At the harmonic transition-state theory on RPBE//rev-vdW-DF2 level, the dissociation of adsorbed Si2H6 to adsorbed SiH3SiH2 and H on Ru(0001) with 2.5 preadsorbed acetylacetonate ligands per nm² (1.59 nm² cell, acac: acetylacetonate) (remark: an adsorbate has partly split; an adsorbed state may be short-lived; it may split as it lands) shows a log10 of the forward rate constant in s⁻¹ (200 °C) of 13.0, a log10 of the forward rate constant in s⁻¹ (300 °C) of 13.1 and a log10 of the forward rate constant in s⁻¹ (400 °C) of 13.1.